Simulation summary

ZB gallium arsenide, (Ga_As + Si_As) complex, charge 0, spin 1/2, about C1 symmetry / PBEsol on HSE06 geometries (remark: sensitive to the k-mesh) / integrated spin density summed over all As sites 0.49 electrons / integrated spin density summed over all Ga sites 0.50 electrons / integrated spin density summed over all Si sites 0.01 electrons
a (110) superlattice of rock-salt MgO and ZnO, 2 and 2 cation planes in turn, stress-free, space group Pmmn / DFT (PBEsol) (remark: not checked against measurements) / calculated energy gap 2.4 eV
amorphous indium zinc oxide with an atomic In:Zn ratio of 5:1, O atom (of those within 4 Å) whose 1s level changes most at an O vacancy holding two H (charge 0) / r2SCAN ΔSCF (remark: not checked against measurements; a learned potential made the glass; some sites aren't minima in HSE06; some sites include a lasting rearrangement of the glass) / mean O 1s core-level binding-energy shift over 8 sites (relative to the O mean in the defect-free film) -0.12 eV / O 1s core-level binding energy shift relative to the O average in the defect-free film (minimum over 8 sites) -0.82 eV / Eb(O 1s, highest of 8 sites) − Eb(O 1s, defect-free film mean) 0.26 eV / site-to-site variation (1σ) in the O 1s core-level shift across 8 sites 0.35 eV / mean core-level binding-energy shift ΔEB of O 1s (3 sites bonded to 3 In and 1 Zn, zero at the O average of the defect-free film) -0.19 eV / ΔEB(O 1s) relative to the O average in the defect-free film (mean of the 4 sites coordinated to 4 In) 0.10 eV
Co/Cl/Si(100)-(2×1) (single Co adatom, one Cl per dimer atom), including any reaction with the surface / rev-vdW-DF2 (remark: the same calculation in r2SCAN+rVV10 missed its lab check; an atom lies within the surface; it reacts with the surface, and a lower structure may well be missing) / adatom binding energy Eb, free-atom reference (positive = bound) 4.04 eV
amorphous Ga-Zn oxide (Ga:Zn = 2:1), Ga atom (bonded to 4 O; 3.21 Å from the defect) at an O vacancy holding one H (charge -1; as H on metal; the missing O was bonded to 2 Ga and 1 Zn; nearest metals Ga at 1.4 Å, Zn at 1.8 Å, Ga at 2.2 Å, Ga at 3.1 Å and Ga at 3.2 Å) / DFT (r2SCAN) (remark: not checked against measurements; a learned potential made the glass; metals trap two of the electrons; without the cell's charged background, about 0.2 eV higher per unit of positive charge; with the core hole its sign may differ) / Ga 1s binding energy shift in the initial-state approximation, relative to the Ga mean in the pristine film 0.48 eV / initial-state Ga 1s core-level shift (CLS) from the same atom's binding energy in the pristine structure -0.10 eV
amorphous indium gallium oxide with an atomic In:Ga ratio of 3:1, O atom (bonded to 2 In and 1 Ga at 1.89 to 2.19 Å), defect-free, quenched sample 8 / DFT (r2SCAN) (remark: such values missed their lab check; a learned potential made the glass) / ¹⁷O NMR quadrupolar coupling parameter C_Q 3.29 MHz / ηQ 0.72
4H-SiC in P63mc, C on Si's site next to F on C's site, on the hexagonal site of Si and the quasi-cubic site of C, and after taking an electron on the hexagonal site of C and the hexagonal site of Si, net spin 1 μB at charge -2 and 0 μB at charge -3, in a metastable form at charge -3 / DFT (r2SCAN) (remark: one charge is never the lowest (negative U); one charge would lose its carrier to a band; such values missed their lab check) / energy released on relaxing charge state -2 from the equilibrium geometry of charge state -3 to its own 0.32 eV / Huang–Rhys S of the final charge state -2 after a vertical transition at the geometry of charge state -3 7.0 / effective phonon energy at charge -2, -2/-3 configuration coordinate 38 meV / energy released on relaxing charge state -3 from the equilibrium geometry of charge state -2 to its own 0.41 eV / Huang–Rhys S of the final charge state -3 after a vertical transition at the geometry of charge state -2 9.3 / effective phonon energy at charge -3, -2/-3 configuration coordinate 37 meV
Cl-exchanged Ge(110):H (one H per top Ge atom) with 0.7 H per nm² converted to Cl, reaction H(surface) + HCl(g) → Cl(surface) + H2(g), 1.36 nm² cell / r2SCAN+rVV10 (remark: this method missed its lab check on metals) / integral reaction energy at this coverage, averaged from zero coverage -0.74 eV
CH3O on Ru(0001) with 5.9 preadsorbed C2H5 per nm², 1.02 nm² cell / rev-vdW-DF2 (remark: this method missed its lab check on clean surfaces) / ΔE_form with CH4, H2O and H2 gases as the energy reference 1.15 eV / change in adsorption energy relative to the clean surface (positive = weaker binding) 0.80 eV
SiCl4* → SiCl3* + Cl* step on Ni-terminated δ-Ni2Si(100), indexed with b < a < c, at an Si precoverage of 15.3 nm⁻², 1.05 nm² cell / r2SCAN+rVV10//rev-vdW-DF2 (remark: the same calculation in rev-vdW-DF2 missed its lab check on clean surfaces' barriers) / activation energy (Ea) relative to the adsorbed reactant state 0.83 eV / activation energy of the reverse reaction from the separately adsorbed products 1.60 eV / apparent activation energy relative to the gas-phase reactant 0.36 eV
tetragonal germanium dioxide, Pd_Ge, net spin 0 μB at charge 0 and 1 μB at charge -1 / DFT (r2SCAN) (remark: such values missed their lab check) / energy released on relaxing charge state 0 from the equilibrium geometry of charge state -1 to its own 0.95 eV / Huang–Rhys S of the final charge state 0 after a vertical transition at the geometry of charge state -1 13 / effective phonon energy at charge 0, 0/-1 configuration coordinate 66 meV / energy released on relaxing charge state -1 from the equilibrium geometry of charge state 0 to its own 0.97 eV / Huang–Rhys S of the final charge state -1 after a vertical transition at the geometry of charge state 0 13 / effective phonon energy at charge -1, 0/-1 configuration coordinate 66 meV
rocksalt magnesium oxide, (F_O + V_Mg) complex, charge +2, spin 3/2, about C2v symmetry, nucleus: O with 5 Mg at 2.06 to 2.08 Å, 3.01 Å from the atom with the most spin, mean of 2 alike / hybrid DFT (HSE06) (remark: HSE06, which gave the structure, may spread the hole too far) / ¹⁷O principal hyperfine coupling constant (smallest in magnitude) -0.46 MHz / oxygen-17 hyperfine interaction tensor eigenvalue with the middle absolute value 2.14 MHz / ¹⁷O HFC principal value Aii (greatest in magnitude) -21.2 MHz / core-polarization contribution to the ¹⁷O isotropic hyperfine coupling constant 7.94 MHz
ferroelectric o-phase (Pca21) ZrO2 (001) layer between two grounded W (110) contacts, 8 cation planes thick, bcc W strained to fit the film, abrupt single-domain model, polarization counted from cubic fluorite, with 1/2 O removed and 1/2 N added for each outermost cation at its top interface, polarized toward the top interface, at the interface that the polarization points toward / r2SCAN+rVV10 (remark: not checked against measurements) / distance between the film's outermost cation plane and the first electrode plane 2.55 Å / Δz_buckling (first electrode layer) 0.33 Å / area-normalized Bader charge of the adjacent half-electrode 1.74 e/nm² / ⟨q_Bader⟩ of the film's outermost N atoms -1.56 e / ⟨q_Bader⟩ of the film's outermost O atoms -1.27 e / height of the film's outermost N atom relative to its last cation plane 1.28 Å
cubic calcium fluoride, migration of the Al interstitial, path: the lowest for long-range travel, charge +1 / hybrid DFT (HSE06) (remark: a rival form or path lies close; not checked against measurements) / lowest principal component of the activation elastic dipole tensor, transition state minus the orientation average of the ground state (positive if the crystal expands) -3.2 eV / ΔP2 (ΔP1 ≤ ΔP2 ≤ ΔP3), principal values of the saddle-point elastic dipole minus the orientation-averaged ground-state dipole, positive = expansive -2.9 eV / largest principal value of the saddle-point elastic dipole tensor relative to the orientationally averaged ground-state dipole tensor (positive for lattice expansion) 11.1 eV
an adlayer of SiCl on Si/Ti-terminated Ti5Si3(0001), 1.44 nm² cell / optB88-vdW//rev-vdW-DF2 (remark: not checked against measurements; at best metastable in rev-vdW-DF2; lies above a mixture of thinner and denser layers in rev-vdW-DF2) / mean formation energy per adsorbate at 4.2 per nm², referenced to SiH4(g), HCl(g) and H2(g) -1.52 eV
hydroxylated monoclinic ZrO2(-111), with 4.5 bridging OH per nm², band of the bend of OH bonded to Hf and two Zr (the higher in wavenumber of 2 such; one mode per cell) at the reacting site before the step O-HfCl3* + H2O → O-HfCl2(OH)* + HCl (earlier: HfCl4 binds at O-H and loses Cl as HCl), 1.3 nm² cell / r2SCAN+rVV10 (remark: not checked against measurements) / IR intensity per cell with the field normal to the surface 39 km/mol